{"compound": "α-cristobalite SiO2(101) with 4.9 single silanols per nm²", "system": "reaction O-GaMe2* + Me2NNH2 → O-GaMe(NHNMe2)* + CH4 (co-reactant's ligand exchange; following O-H* + GaMe3 → O-GaMe2* + CH4; the grafted Ga is bonded to one O and one OH of the surface), 1.63 nm² cell", "method": "rev-vdW-DF2//r²SCAN+rVV10", "remark": "r2SCAN+rVV10 missed its lab check on barriers", "activation energy E_a measured from the adsorbed state [eV]": 1.19, "transition-state energy relative to the separated reactants [eV]": -0.03, "E_a,rev (from adsorbed products) [eV]": 0.77}